AuVF₆ (R3̄, #148) (uniaxial [0001] strain of +3%) was studied in HSE, where its theoretical bandgap energy equals 1.9 eV.

Within rev-vdW-DF2, SO2 (Aea2) (-0.8% uniaxial strain along [100]) is found to have a theoretical bandgap energy of 2.5 eV.

Within DD-r2SCANH, ordered Al₀.₈Ga₀.₂P (I4̄, #82) (using the Al₄GaAs₅ cell parameters) is found to have a theoretical bandgap energy of 2.6 eV.

Sr₈SnPbO₁₂ (R3̄, #148) (uniaxial [112̄0] strain of -1%) was studied in HSE, where its theoretical bandgap energy equals 3.8 eV.

CaMn2Sb2 (P-3m1) (+1% biaxial strain in the (0001) plane) was studied in DFT-LDA (remark: not the ground state), where its theoretical bandgap energy equals 0.0 eV.

Within AM05, V₅RuGe₂ (P4̄m2, #115) (uniaxial [100] strain of -0.8%) is found to have a theoretical bandgap energy of 0.0 eV.

ordered In₀.₅Al₀.₅As (P3m1, #156) (ε_biax = -1% in the (112̄0) plane) was studied in GW (G₀W₀@r2SCAN), where its theoretical bandgap energy equals 1.6 eV.

YScCu₂O₂Se₂ (P4mm, #99) was studied in GGA-PBEsol, where its theoretical bandgap energy equals 1.2 eV.

Mg₂Cu (P4/mmm, #123) was studied in rSCAN, where its theoretical bandgap energy equals 0.0 eV. In the lab, Mg2Cu (Fddd) shows a band gap of 0 eV (metallic, no gap).

CdNb2O6 (C2/m) was studied in LAK, where its theoretical bandgap energy equals 4.0 eV.

Within HSE03, rock-salt PbPo is found to have a theoretical bandgap energy of 0.5 eV.

Within GW (G₀W₀@HSE06), La₂GeBr₂ (P3̄m1, #164) (using the La₂SiBr₂ cell parameters) is found to have a theoretical bandgap energy of 0.8 eV.

Within r²SCAN, Zr₄MoN₄ (I4/m, #87) is found to have a theoretical bandgap energy of 0.0 eV.

Tl₂MnSnTe₄ (I4̄2m, #121) (ε_biax = +2% in the (001) plane) was studied in HSE, where its theoretical bandgap energy equals 1.2 eV.

Within B3PW91, In₄Al₃P₆Sb (R3m, #160) is found to have a theoretical bandgap energy of 1.5 eV.

Within HSE, RbCaCl3 (P4/mbm) (on the lattice of RbSrCl3) is found to have a theoretical bandgap energy of 6.1 eV.

Within r2SCAN+rVV10, Sc₂SeTe₂ (R3̄m, #166) ((0001) plane strained biaxially by +2.4%, remaining dimensions unchanged) is found to have a theoretical bandgap energy of 0.7 eV.

CuBC₄N₄ (P4̄3m, #215) was studied in HSE, where its theoretical bandgap energy equals 4.8 eV.

YGaO₃ (Pm3̄m, #221) (using the LaGaO₃ cell parameters) was studied in mBEEF, where its theoretical bandgap energy equals 3.3 eV.

Within r²SCAN, Ge7S2SeTe4 (R3m) (+1.6% biaxial strain in the (0001) plane, other dimensions held) is found to have a theoretical bandgap energy of 0.5 eV.

Zr₄NiPdP₂ (Pm, #6) was studied in PBEsol+DMFT, where its theoretical bandgap energy equals 0.0 eV.

Within DD-RSH-CAM, BaPtTeS6 (P312) is found to have a theoretical bandgap energy of 1.5 eV.

Within DFT-LDA, NbCrN (P4/nmm, #129) (ε_biax = +1.6% in the (100) plane) is found to have a theoretical bandgap energy of 0.0 eV.

Within r2SCAN+D3(BJ), C₁₆H₄Cl₄N₄ (P1̄, #2) (at p = 1.5 GPa) is found to have a theoretical bandgap energy of 1.7 eV.

LiO₂F (P4₂/ncm, #138) was studied in HSE06+D3(BJ), where its theoretical bandgap energy equals 3.7 eV.

Na₂ThSb₂ (P3̄m1, #164) ([11̄00]–[112̄0] shear strain: +0.75%) was studied in r2SCAN+SOC, where its theoretical bandgap energy equals 1.0 eV.

Within HSE06+D3, C2Cl4N3P (Cmcm) (at 1.5 GPa) is found to have a theoretical bandgap energy of 4.8 eV.

Within DD-RSH-CAM, Sr2Al2O5 (Immm) is found to have a theoretical bandgap energy of 6.2 eV.

ordered ZnS₀.₇₅Te₀.₂₅ (R3m, #160) (at p = 4 GPa) was studied in GGA-PBEsol, where its theoretical bandgap energy equals 0.3 eV.

Within r²SCAN, Pb₂GeF₈ (C2/m, #12) is found to have a theoretical bandgap energy of 5.0 eV.

BeCu₂PbSe₄ (Aem2, #39) was studied in HSE, where its theoretical bandgap energy equals 0.0 eV.

Within HSE, YRhH₆ (R3̄m, #166) is found to have a theoretical bandgap energy of 1.9 eV.